First-principles data

a pair of neutral Sr and Re atoms in vacuum (lowest potential curve found, separated-atom asymptote set to zero) was studied in scalar-relativistic LDA (remark: not checked against measurements; lacks spin-orbit coupling, which matters here), where its E_int at R = 1.8 Å equals 3.853 eV, its E_int at R = 2 Å equals 0.322 eV, its E_int at R = 2.2 Å equals -0.871 eV, its E_int at R = 2.4 Å equals -1.223 eV and its E_int at R = 2.6 Å equals -1.158 eV.

An F atom (bonded to Ga; accepting an H bond from O; one of 2 alike) of intact adsorbed GaF3 on (101) face of alpha-cristobalite SiO₂ carrying 4.9 hydroxyls per square nanometre as single silanols (coverage = 0.61/nm2) was studied in PBEsol ΔSCF on r2SCAN+rVV10 geometries (remark: its lab check passed, but had no case like this), where its EB(F 1s) (adsorbate-free surface E_vac = 0, calibrated to one experimental line) equals 691.22 eV.

A surface Ru atom (bonded to 9 Ru, and to I and Ti of the adsorbate; 1.2 Å below the adsorbate-free surface's top heavy atom) beside reacted TiI4 (split into ITi (on O and Ru) and 3 × I (on Ru)) on O-precovered Ru(0001) (0.25 ML, hcp sites, 2×2) (coverage = 0.99/nm2) was studied in r2SCAN on r2SCAN+rVV10 geometries (remark: other products may be lower), where its Bader charge on Ru in the ground state equals -0.08 e and its Ru Bader charge (core-hole state, incl. hole charge) equals -0.35 e.

Within LAK on r2SCAN geometries, an O atom (bonded to 3 In and 1 Ga; 3.28 Å from the defect) at an O vacancy (charge +2; the missing O was bonded to 2 In, 1 Ga and 1 Zn; nearest metals In at 2.3 Å, In at 2.3 Å, Zn at 2.5 Å, Ga at 2.9 Å and Ga at 3.2 Å) in amorphous InGaZnO4 (remark: such values missed their lab check; a learned potential made the glass) is found to have a ¹⁷O quadrupole coupling C_Q (eQV_zz/h) of 1.68 MHz.

the reaction CH3* → CH2* + H* on Rh(111) was studied in r2SCAN+rVV10//rev-vdW-DF2 (remark: the same calculation in rev-vdW-DF2 missed its lab check; the slab's lower magnetic state isn't used), where its Ea from the adsorbed reactant equals 0.41 eV.

Within rev-vdW-DF2//r2SCAN+rVV10, the reaction HfH* + F* + H2(g) → HfH2* + HF(g) at a top Hf atom (originally bonded to 5 F and 1 O) on amorphous HfO2 with 6.7 F per nm² (1.19 nm² cell) (remark: not checked against measurements; one patch of a glass that a learned potential made; the surface is metastable, as it has a lower form) is found to have a ΔE of ligand uptake of 1.97 eV.

the SiC adsorbate on Mo(321) was studied in RPBE//rev-vdW-DF2 (remark: the same calculation in rev-vdW-DF2 missed its lab check), where its formation energy w.r.t. CH₄(g) + SiH₄(g) + H₂(g) equals -0.21 eV.

A surface Al atom (bonded to 6 Ni and 4 Al, and to F of the adsorbate; 0.1 Å above the adsorbate-free surface's top heavy atom; Al-Ni 2.46 to 2.65 Å, Al-Al 2.75 to 2.99 Å, Al-adsorbate F 1.87 Å; one of 2 alike) beside reacted SF6 (split into F3S (on Ni) and 3 × F (on Al)) on pristine NiAl(110) (coverage = 1.08/nm2) was studied in PBEsol ΔSCF on r2SCAN+rVV10 geometries (remark: its lab check passed, but had no case like this; its calibration, in a metal, may not carry over; other products may be lower), where its Al 2p3/2 binding energy (referenced to the Fermi level, calibrated to one measured line) equals 72.91 eV.

Within HSE06, near-interface regular Ga–O bond, a-Al₂O₃ on a-InGa₃Zn₂O₈ (0.9 Å into the amorphous InGa3Zn2O8 from interface 2, total charge 0, reaction: Ga-O + H2 → Ga-H + H-O) (remark: one path at one site in one model; not checked against measurements) is found to have an activation barrier in the forward direction of 0.95 eV, a reverse reaction barrier of 0.42 eV and a reaction energy (negative = exothermic) of 0.53 eV.

Within ωB97X-D3(BJ), gaseous RhMe(CO)4⁻ (doublet, anion of: tetracarbonyl(methyl)rhodium) (remark: the ion is at best metastable) is found to have a zero-point energy of 1.787 eV.

Within transition-state theory on ωB97M-V//r2SCAN+rVV10, H2O adsorbed on a full inhibitor layer of butanethiol (bound by BuSH + OH* → C4H9S* + H2O; 5.6 per nm²) on Cu₂O(100) with a bridging OH density of 5.6 nm⁻², as a model of the native oxide on Cu (in-plane cell area 1.43 nm²) (remark: r2SCAN+rVV10 missed its lab check on layers' densities and losses) is found to have an Arrhenius Ea for molecular desorption at 250 °C of 0.03 eV, a 150 °C rate constant for desorption as the intact molecule, as log10(k/s⁻¹) of 12.7, a 250 °C rate constant for desorption as the intact molecule, as log10(k/s⁻¹) of 12.8, a 350 °C rate constant for desorption as the intact molecule, as log10(k/s⁻¹) of 12.8 and a 450 °C rate constant for desorption as the intact molecule, as log10(k/s⁻¹) of 12.8.

the cleavage of adsorbed C₂H₂ into 2 surface-bound CH fragments on the silicon-terminated (011) surface of IrSi (unit cell with b < a < c) was studied in optB88-vdW//rev-vdW-DF2 (remark: not checked against measurements), where its energy change of the surface reaction, each species adsorbed on its own equals 1.47 eV.

A substitutional nitrogen dopant (N_{Si}) in diamond cubic elemental silicon (defect charge -1, N relaxes away from the ideal site) was studied in HSE06 (partly with r2SCAN force constants) + T-matrix (remark: not checked against measurements; from a small supercell, whose images affect the defect strongly), where its phonon frequency at the scattering resonance equals 2.8 THz.

Within r2SCAN-D4//PBE0-D3(BJ), the gas-phase reaction In(NEt2)3 → InH(NEt2)2 + EtN=CHMe (remark: not checked against measurements) is found to have a one-step enthalpic barrier at 298 K of 127.5 kJ mol⁻¹.

Within rev-vdW-DF2, Ni(CH₂CCH₂) on Si-terminated NiSi₂(111) (remark: this method missed its lab check) is found to have a formation energy relative to Ni(s), CH₄(g) and H₂(g) of 2.72 eV.

the gas-phase dissociative electron attachment e⁻ + TaF5(OMe2) → TaF4(OMe2) + F⁻ was studied in ωB97M-V//ωB97X-D3(BJ) (remark: not checked against measurements), where its thermodynamic threshold (T = 0 K) equals 2.95 eV.

Within HSE06, the vacancy-nitrogen pair (V_{Mg}–N_{O}) in periclase (magnesium monoxide) (charge-state-specific ground-state geometry) (remark: the supercell may bias an open shell's anisotropy; not checked against measurements) is found to have a minimum dE_f/dε over defect orientations for biaxial tensile strain in the (001) plane, q = -1, EF at the VBM of -111 meV/%, an upper bound over defect orientations of the formation energy change per unit tensile biaxial strain in the (001) plane, charge -1, Fermi level at VBM of -53 meV/%, a minimum ∂E_form/∂ε over orientations, uniaxial tension along [110] with lateral relaxation, charge state -1, Fermi level at Ev of -90 meV/% and a max. dE_f/dε over orientations (uniaxial stress ∥ [110], tensile ε > 0, q = -1, EF = E_VBM) of -16 meV/%.

Within HSE06 on r2SCAN geometries, a Zn atom (bonded to 4 O; 3.66 Å from the defect) at an O vacancy (charge +2; the missing O was bonded to 2 Ga and 1 Zn; nearest metals Zn at 2.7 Å, Ga at 2.7 Å, Ga at 3.1 Å, Zn at 3.7 Å and Ga at 3.8 Å) in amorphous Ga-Zn oxide (Ga:Zn = 1:1) (remark: such values missed their lab check; a learned potential made the glass) is found to have a ⁶⁷Zn NMR quadrupolar coupling parameter C_Q of -12.7 MHz.

An In atom (neighbours O at 2.14, 2.16, 2.17, 2.23, 2.28 and 2.31 Å; nearest metal Zn at 2.79 Å; 3.24 Å from the defect) at interstitial H (charge +1; as a hydroxyl; nearest metals Zn at 2.3 Å, Ga at 2.4 Å, Ga at 2.7 Å, Zn at 2.9 Å and Zn at 3.1 Å) in amorphous In-Ga-Zn oxide (In:Ga:Zn = 1:1:2) was studied in HSE06 on r2SCAN geometries (remark: such values missed their lab check, which had only other elements; a learned potential made the glass; includes a lasting rearrangement of the glass), where its nuclear quadrupole interaction constant C_Q(¹¹⁵In) equals -119 MHz and its ηQ equals 0.67.

Within r2SCAN, Bi on Al's site in α-Al2O3 (space group R-3c) (charge +2) (remark: such values missed their lab check, which had only other elements) is found to have an initial-state ΔBE(Al 2p) vs. defect-free crystal (single atom at r = 2.9 Å from defect center) of 1.13 eV, an initial-state Al 2p core-level binding-energy shift relative to the perfect crystal, averaged over 3 atoms 3.0 Å from the defect center of 0.96 eV and an initial-state Al 2p core-level binding-energy shift relative to the perfect crystal, averaged over 2 atoms 3.3 Å from the defect center of 0.76 eV.

Within B3LYP-D4/C-PCM, the intermediate in the aqueous cleavage of the Si-O bond of Si(NH2)3-OSiH3 (a cluster model of silicon oxynitride) by F⁻ (3 further explicit waters, etchant at 1 mol/L, associative path; at this point: adduct) is found to have a length of the Si–O bond to the leaving group of 1.777 angstrom, a length of the new Si-F bond of 1.770 angstrom and an angle between the newly bound group and the leaving group at the reaction center of 180 degrees.

gaseous SbO(OH) (name: hydroxooxoantimony) was studied in ωB97M-V//ωB97X-D3(BJ), where its Sb 5p character of the added electron's orbital in the geometry-optimised anion equals 70 %, its O 2p character of the added electron's orbital in the geometry-optimised anion equals 26 %, its excess-electron orbital weight outside the occupied free-atom shells (relaxed anion) equals 5 % and its r_rms (added-electron orbital, anion at its optimized geometry) equals 2.0 angstrom.

Within transition-state theory on r2SCAN+rVV10, the reaction Si-H + HF → Si-F + H2 of one molecule with one Si-H bond in hydrogenated a-SiC containing 42 atom % H (Si₄₀C₄₄H₆₀ supercell) (cleavage of one typical 1.51 Å bond between the attacked Si (bonded to 1 H, 3 C) and H (bonded to 1 Si)) (remark: not checked against measurements; the glass is a bond-switching model; may be several orders of magnitude too high; no tunnelling or back reaction) is found to have a lg k at 25 °C (rate constant k in s⁻¹, reactant molecule already beside the bond) of -13.8 and a decadic logarithm of the rate in s⁻¹, normalised per bond, with the dissolved molecules in equilibrium with 1 bar of gas at 25 °C of -14.6.

Cr(C₆H₆)(CO)₃(s) (molecular solid crystallizing in P21/m, primitive cell containing 2 formula units) was studied in rev-vdW-DF2 (remark: this method missed its lab check on differences between like compounds; melting and decomposition are ignored; this method overstates metal-organics' vapor pressures, on average over tenfold; this functional's sublimation energies depend on the pseudopotentials), where its common logarithm of the equilibrium vapor pressure in Pa at 25 °C equals -1.5, its common logarithm of the equilibrium vapor pressure in Pa at 50 °C equals -0.2, its common logarithm of the equilibrium vapor pressure in Pa at 100 °C equals 1.8, its common logarithm of the equilibrium vapor pressure in Pa at 150 °C equals 3.4 and its subl. temp. (VP = 1 mmHg) equals 382 K.